DFT results

We ran r2SCAN+rVV10 on Ca-doped polar orthorhombic HfO<sub>2</sub> (Pca2₁) with Ca on 3.12% of cation sites and charge-compensating vacancies on 1.56% of O sites (film orientation (001), biaxial strain 0%, one Hf<sub>31</sub>CaO<sub>63</sub> SQS, switching path: uniform, polar ↔ spacer layer swap) and found that its average anion displacement relative to the cations is 0.545 angstrom and its effective charge per anion over the polarization reversal path is -1.95 e. When the MnP-type NiSi(010) / 4 atomic planes of bcc Ta(110) / MnP-type NiSi(010) junction (listed from the bottom up, matched at 3:11:3 surface cells, strained by up to 1.1%, each crystal's close-packed rows turned from the last one's by 7° then 7°) is calculated with r2SCAN (remark: an idealized interface; a lower structure may exist), the net QTAIM charge per unit area of the lower NiSi is -5.2 e/nm², the Bader net charge per nm² of interface, Ta is 10.4 e/nm² and the net Bader charge per area of the upper NiSi is -5.2 e/nm². When the aqueous ligand substitution [Si(H<sub>3</sub>SiO<sub>4</sub>)(OH)<sub>3</sub>] + H<sub>4</sub>SiO<sub>4</sub> → [Si(H<sub>3</sub>SiO<sub>4</sub>)<sub>2</sub>(OH)<sub>2</sub>] + H<sub>2</sub>O (ligand, in any protonation state: silicate) is calculated with r2SCAN-D4/SMD//B3LYP-D4 with no outer waters (remark: not checked against measurements, and ωB97M-V/SMD's mean absolute error on binding constants is 8.1 log units), the base-10 logarithm of the equilibrium constant at 25 °C is 1.4. We ran B2GP-PLYP-D3(BJ)//ωB97X-D3(BJ) on the gas-phase dissociative ionization e⁻ + GeMe(NH2)2 → GeMe(NH2)⁺ + NH2 + 2 e⁻ (remark: not checked against measurements) and found that its thermodynamic threshold (T = 0 K) is 10.00 eV. When a rutile cell of 8 TiO<sub>2</sub> formula units in which silicon replaces 1 of the titanium atoms ((101) epi layer, fully strained to SnO<sub>2</sub>, sp. gr. P1, a, b, c directions of the ideal rutile cell) is calculated with LDA (remark: the same calculation in r2SCAN+rVV10 missed its lab check; the cell is polar, so this may be a frozen ferroelectric's response; r2SCAN+rVV10 missed a lab check of how strain shifts anatase's soft mode; undoped rutile TiO2 comes out much too soft), the ω<sub>soft</sub> (E ∥ a) is 93 cm-1, the polar soft-mode frequency ω<sub>SM</sub> along b is 67 cm-1, the soft-mode wavenumber along c is 116 cm-1, the a-axis soft-mode contribution normalized to the a-axis ionic dielectric constant is 0.24, the fractional soft-mode contribution to ε<sub>ion</sub> along b is 0.28 and the fraction of the c-axis ionic permittivity due to the soft mode is 0.26. When an Ru atom dissolved interstitially in amorphous Y<sub>2</sub>Si<sub>2</sub>O<sub>7</sub> (charge state q = +4, lowest-energy site per supercell, averaged over supercells) is calculated with r2SCAN (remark: a learned potential made the glass), the net atomic charge of Ru from Bader analysis is 1.87 e and the total spin magnetic moment is 2 Bohr magnetons. We ran a collision-limit estimate on r2SCAN-D4//PBE0-D3(BJ) on the gas-phase reaction NbHF4 → NbF4 + H (remark: not checked against measurements) and found that its log₁₀ of the upper-bound high-pressure-limit rate coefficient in s⁻¹ at 200 °C is -9.6, its log₁₀ of the upper-bound high-pressure-limit rate coefficient in s⁻¹ at 300 °C is -5.0 and its log₁₀ of the upper-bound high-pressure-limit rate coefficient in s⁻¹ at 400 °C is -1.8. When an O atom (bonded to 1 Ga and 3 Zn; 3.07 Å from the defect) at an O vacancy holding one H (charge +1; as H on metal; the missing O was bonded to 1 Ga and 2 Zn; nearest metals Ga at 1.6 Å, Zn at 2.0 Å, Zn at 2.1 Å, Zn at 3.4 Å and Ga at 3.6 Å) in underdense amorphous InGaZnO<sub>4</sub> of density 5.24 g/cm³ is calculated with HSE06 on r2SCAN geometries (remark: such values missed their lab check; a learned potential made the glass), the ¹⁷O quadrupolar coupling constant C_Q is -1.61 MHz. When the reaction Si-OH + H2O → Si-OH + H2O of one molecule with one Si-OH bond in SiO<sub>2</sub> glass with six Si atoms per OH group (represented by Si<sub>36</sub>O<sub>75</sub>H<sub>6</sub>) (arithmetic mean across 3 typical bonds) is calculated with PBE0-D3(BJ) on r2SCAN+rVV10 geometries (remark: barely checked against measurements; the glass is a bond-switching model; probably about 0.2 eV too low, to judge by coupled cluster on molecules), the E(TS) − E(free molecule) − E(empty glass) is 0.98 eV. When a C atom (in C12H11Mo; bonded to 2 C, and to 3 Mo of the surface) of reacted Mo(C6H6)2 (split into C12H11Mo (on Mo) and H (on Mo)) on clean Mo(110) surface (surface coverage 0.89 nm⁻²) is calculated with r2SCAN ΔSCF on r2SCAN+rVV10 geometries (remark: not checked against measurements; other products may be lower), the core-level C 1s binding-energy shift (relative to C bonded to H, 2 C and Mo in gaseous Mo(C6H6)2, after adding the adsorbate-free surface's work function) is -1.78 eV, the initial-state part of the C 1s shift (relative to C bonded to H, 2 C and Mo in gaseous Mo(C6H6)2, after adding the adsorbate-free surface's work function) is 1.12 eV and the final-state (screening) part of the C 1s shift (relative to C bonded to H, 2 C and Mo in gaseous Mo(C6H6)2, after adding the adsorbate-free surface's work function) is -2.90 eV. When Cp adsorbed on Rh(211) is calculated with rev-vdW-DF2, the q<sub>Bader</sub>(ads) is -0.14 e, the work function change upon adsorption at one adsorbate per 1.07 nm² is -0.64 eV and the highest harmonic vibrational frequency of the adsorbate is 3110 cm-1. We ran r2SCAN on slip by 1/6[11-2] on (111) in Cu3Au (space group Pm-3m) (between atomic planes 2.19 Å apart, under 2% compressive biaxial strain in the plane) and found that its slip vector magnitude is 1.494 angstrom. We ran optB88-vdW//rev-vdW-DF2 on the surface reaction CH<sub>3</sub>O_ads → HCHO_ads + H_ads on CoSi<sub>2</sub>(110), Co/Si termination (remark: not checked against measurements) and found that its reaction energy with each species adsorbed separately is 0.28 eV. When Cl/InP(110) with 16.3 Cl atoms nm⁻² adsorbed on the originally clean surface (simulation cell with a 1.47 nm² cross-section parallel to the surface) is calculated with RPBE//r2SCAN+rVV10 (remark: a rebuilt layer, which a real surface needn't reach; r2SCAN+rVV10 missed its lab check on level shifts), the shift of the vacuum level from the unmodified surface, relative to the potential deep in the slab is 1.44 eV. When TiI4 adsorbed at the bare (110) facet of NiAl (intact molecule, surface coverage 1.08 nm^-2) is calculated with vdW-DF2 (remark: at best metastable, as a reacted form is lower in r2SCAN+rVV10), the minimum Ti-Ni distance between adsorbate Ti and surface Ni is 2.38 angstrom. When CH<sub>2</sub>C(CH<sub>2</sub>)N* on Ni/Si-terminated NiSi(111) with Si* preadsorbed at 13.0 nm⁻² (1.16 nm² of surface per periodic cell) is calculated with optB88-vdW//rev-vdW-DF2 (remark: the same calculation in rev-vdW-DF2 missed its lab check on clean surfaces), the E<sub>form</sub> (ref. CH<sub>4</sub>(g), NH<sub>3</sub>(g), H<sub>2</sub>(g)) is 2.20 eV. We ran optB88-vdW//rev-vdW-DF2 on the reaction Pt(MeCp)* + H* → Pt* + MeCpH* on Pt(111) (MeCpH: 1-methylcyclopentadiene) (remark: this method puts whole depositions too far uphill) and found that its reaction energy with each species adsorbed separately is 0.31 eV. We ran RPBE//rev-vdW-DF2 on the elementary step cyclo[C(CH<sub>2</sub>CH<sub>3</sub>)(SiH<sub>2</sub>)CHCHCHCH]* → C5H4Et* + SiH<sub>2</sub>* on δ-Ni<sub>2</sub>Si(100) (Ni termination, cell axes b < a < c) and found that its activation energy from the adsorbed reactant is 1.00 eV. We ran r2SCAN+rVV10 on the reaction [C2H3O2]* + MoO2Cl2 → Cl* + [C2H3O2]MoO2Cl at a full inhibitor layer of acetic acid (bound by AcOH + OH* → C2H3O2* + H2O; 3.4 per nm²) on amorphous SiO<sub>2</sub> with 4.1 OH per 100 Å² of surface (cell footprint 1.45 nm²) (remark: not checked against measurements; one patch of a glass that a learned potential made; the by-product is still bonded; the slab has a lower form) and found that its energy of the intermediate complex still containing the by-product with respect to the isolated reactants is 0.22 eV. We ran RPBE//rev-vdW-DF2 on the dissociation of adsorbed CF<sub>3</sub>CHO into adsorbed CF<sub>3</sub>CO and H on Ir(111) (remark: not checked against measurements) and found that its reaction energy with each species adsorbed separately is -0.70 eV. We ran HISS on Sn on Si's site next to a vacancy of Si in diamond cubic Si (space group Fd-3m) (net spin 1 μB at charge +1 and 2 μB at charge 0) (remark: it has rearranged away from the named sites; the spin is unsure; such values missed their lab check) and found that its classical (Franck-Condon) emission energy for radiative electron capture at charge +1 is 1.02 eV, its optical ionization energy (vertical) for electron detrapping from charge 0 is 1.21 eV, its vertical PL energy, valence band hole captured by the defect at q = 0 is 0.21 eV and its vertical photoionization energy for hole emission from charge state +1 is 0.40 eV. We ran RPBE + transition-state theory with a kT/h prefactor on Si• with Ge, O and Si back bonds near the interface of HfO<sub>2</sub>/SiO<sub>2</sub> on Si<sub>0.75</sub>Ge<sub>0.25</sub>(001) coherently strained to Si (0.6 Å into the Si0.75Ge0.25 from interface 1, the upper (001) face of Si0.75Ge0.25 against SiO2, total charge 0, reaction: Si-H + HF → Si-F + H2) (remark: one path at one site in one model; not checked against measurements) and found that its lg(k<sub>f</sub>/s⁻¹), ZPE-corrected, at 125 °C is 6.9, its lg(k<sub>f</sub>/s⁻¹), ZPE-corrected, at 400 °C is 9.6, its decadic logarithm of the ZPVE-corrected rate constant of the reverse reaction in s⁻¹ at 125 °C is -17.1 and its decadic logarithm of the ZPVE-corrected rate constant of the reverse reaction in s⁻¹ at 400 °C is -4.6. We ran HSE06 (partly with r2SCAN force constants) + T-matrix and Boltzmann transport on Au replacing In (Au<sub>In</sub>) in bixbyite In<sub>2</sub>O<sub>3</sub> (space group Ia-3) (In(S<sub>6</sub>) site, q = +2, without phonon-carrier scattering, n<sub>def</sub> = 1e20 cm⁻³, T = 300 K, RTA) (remark: the same calculation in r2SCAN missed its lab check on dopants that give free carriers; the defect's scattering is probably a little low) and found that its phonon frequency at 50% thermal conductivity accumulation is 1.5 THz and its mean free path below which phonons carry 50% of the heat is 120 nm. We ran r2SCAN on one additional C atom incorporated in an amorphous Ru<sub>50</sub>Ta<sub>50</sub> matrix (in one cell, at the highest saddle of the easiest endless path, with nearby atoms Ru 1.92, Ru 2.05, Ta 2.07, Ta 2.16 Å away) (remark: a learned potential made the glass) and found that its partial charge on carbon from Bader analysis is -1.29 e, its rough estimate of the partial volume of carbon is 7.6 Å^3 and its max. host atom displacement (Ru moves most) is 0.71 angstrom.